{"compound": "Cd₆S₃Se₂Te", "space_group": "Cm, No. 8", "method": "Stillinger-Weber (force field)", "average volume per atom [Å3/atom]": 27.2}